Calculated properties

compound, space group, system, functional, remark, result
NH(ads) on W(110), -, surface cell area 1.14 nm², r2SCAN+rVV10//rev-vdW-DF2, "the surface itself rearranges; a forced packing, past saturation", "average formation energy per adsorbate at a coverage of 14.9 nm⁻², relative to gas-phase NH3 and H2 -1.08 eV; average formation energy per adsorbate at a coverage of 15.8 nm⁻², relative to gas-phase NH3 and H2 -0.87 eV"
AlH(acac) adsorbed on Cu(111), -, acac: acetylacetonate, rev-vdW-DF2, -, "d_min(Al–Cu), adsorbate Al to surface Cu 2.43 Å; d_min(H–Cu), adsorbate H to surface Cu 1.71 Å; largest C-C bond length inside the adsorbate 1.49 Å; Al–O bond length in the adsorbate 1.82 Å; C–O bond length in the adsorbate 1.30 Å; Al–H bond length in the adsorbate 1.72 Å"
a-Al2O3 with a surface OH coverage of 7.2 per nm², -, "reaction O-H* + GeCl4 → O-GeCl3* + HCl, 1.11 nm² supercell", optB88-vdW//r2SCAN+rVV10, r2SCAN+rVV10 missed its lab check on barriers; one patch of a glass that a learned potential made; the slab has a lower form, E_TS relative to the separated reactants -0.71 eV
gaseous MoFCl5⁺, -, "doublet, cation of: pentachlorofluoromolybdenum", ωB97X-D3(BJ), -, distance between Mo and F 1.819 Å; min. Mo-Cl distance (centre to ligand) 2.165 Å; largest Mo–Cl separation between centre and ligand 2.411 Å; min ∠Cl-Mo-Cl 63 degrees; maximum bond angle θ(Cl-Mo-Cl) 156 degrees; smallest angle between Mo–Cl and Mo–F bonds at the same Mo atom 83 degrees
diamond cubic Si, Fd-3m, "Cu on Si's site, charge -2, spin 1/2, about Cs symmetry, nucleus: Si with 4 Si at 2.36 Å, 7.54 Å from the atom with the most spin, mean of 2 alike", HSE06, -, spin density integrated over the atom's Voronoi cell 0.020 electrons; site-projected net spin of s character (PAW sphere) 0.002 electrons; atomic p spin population ρ_p (PAW sphere) 0.007 electrons; d-orbital spin population in the atom's PAW sphere 0.001 electrons
reaction Mo((CH3)3CN)2(CH3)Cl* → Mo((CH3)3CN)2Cl* + CH3* on Mo(110), -, -, rev-vdW-DF2, further bonds break past the saddle, "transition-state Mo–C bond length for the bond being broken 3.05 Å; imaginary frequency of the transition state (magnitude, rigid slab) 181 cm^-1; Q_ads^TS (Bader, net) -2.46 e; change in forward activation energy on including zero-point energy -0.03 eV"
reaction cyclo[CH(SiCl3)CHCHCHCH]* → cyclo[CH(SiCl2)CHCHCHCH]* + Cl* on Si-terminated TiSi(210) (axes b < c < a), -, -, r2SCAN+rVV10//rev-vdW-DF2, the same calculation in rev-vdW-DF2 missed its lab check, forward activation barrier from the adsorbed reactant 0.81 eV; transition-state energy relative to the gas-phase reactant -0.22 eV
"hydroxylated hexagonal La2O3(0001), with 10.0 OH per nm²", -, "reaction O-Hf(NEtMe)3* + H2O → O-Hf(NEtMe)2(OH)* + HNEtMe (co-reactant's ligand exchange; following O-H* + Hf(NEtMe)4 → O-Hf(NEtMe)3* + HNEtMe; the grafted Hf is bonded to one O and one OH of the surface), 1.20 nm² cell", r2SCAN+rVV10, -, "zero-point energy correction to the activation energy from the adsorbed state -0.09 eV; zero-point energy correction to the transition-state energy relative to the separated reactants 0.01 eV; ZPE shift of the initial-state adsorption energy (before reaction) 0.11 eV; zero-point correction to ΔE_rxn, from the separated reactants to the separated products 0.12 eV"